First-principles data

Formula & Symmetry & Case & Method & Remark & Result \\
\hline
Li1 P1 Sr1 & P-6m2 & - & RPA@r2SCAN & - & formation energy from the elements -1.1 eV atom⁻¹ \\
Al1 Cr2 Mn3 & P4/mmm & - & r²SCAN & - & lattice constant a 2.807 Å; length of lattice vector c 8.524 Å; density 7.316 g cm⁻³; mean NN distance 2.395 Å; average distance from Al to its 14 nearest neighbors 2.652 Å \\
niobium(IV) selenide (NbSe2) & R-3m & - & r2SCAN+rVV10 & doubtful: it includes the strain energy of another functional's geometry & formation energy from the elements -1.0 eV atom⁻¹ \\
HfTiGe2O8 & P2/c & 2 + 2 superlattice & r²SCAN & - & density 7.004 g cm⁻³; mean NN distance 1.822 Å; lattice constant a 4.780 Å; lattice parameter b 10.38 Å; length of lattice vector c 4.776 Å; conventional unit cell angle β 90.02 ° \\
Ga2 La2 N2 Pd1 Pt1 & P-4m2 & superlattice, 1/1 stacking & GGA-PBEsol & - & formation energy from the elements -1.0 eV atom⁻¹ \\
Bi1 Na1 Sr1 Zn1 & F-43m & - & WC & doubtful: the gap is so narrow that the bands may be inverted & conduction-band effective mass 0.19 m_0 \\
Ag1 Cu1 Nb10 & Cmmm & superlattice, 2/2 stacking & GGA-PBEsol & - & V/N 17 Å³ per atom \\
NbIr3 & P63/mmc & - & HISS+SOC & - & theoretical Eg 0.0 eV \\
Co4 N1 Ni4 & Pmm2 & superlattice, 2/2 stacking & HSE & doubtful: it includes the strain energy of another functional's geometry & formation energy from the elements 0.0 eV atom⁻¹ \\
Au2 Ga1 Hf2 In1 & R3m & superlattice, 2/2 stacking & r²SCAN & - & formation energy from the elements -0.5 eV atom⁻¹ \\
Ga2 Hf1 Sn4 Zr1 & Cmmm & superlattice, 1/1 stacking & PET-OMAD-S (machine-learned potential) & - & modulus of rigidity (Hill average) 25.29 GPa; VRH Young's modulus 69.42 GPa; Poisson's ratio (Voigt–Reuss–Hill average) 0.372; longitudinal sound velocity vl (polycrystalline) 3.751 km/s; polycrystalline transverse sound velocity 1.691 km/s; Debye temperature ΘD from the average sound velocity 206.6 K \\
3R-NbS2 & R3m & - & LDA & - & V/N 18 Å³ per atom \\
Ta1 Ti1 & Pmmm & superlattice, 1/1 stacking & r²SCAN & - & average distance from Ta to its 11 nearest neighbors 2.941 Å \\
TiGaRuIr & R-3m & 4 + 4 superlattice & r²SCAN & - & density of states within about 0.4 eV of the Fermi energy 0.318 states/eV per atom \\
Lu1 Nb2 O8 Y1 & P-1 & superlattice, 2/2 stacking & r²SCAN & - & formation energy from the elements -3.5 eV atom⁻¹ \\
Co2 Mg1 Nb1 & Fm-3m & - & HSE & - & net magnetic moment μ 0.7 Bohr magnetons per atom \\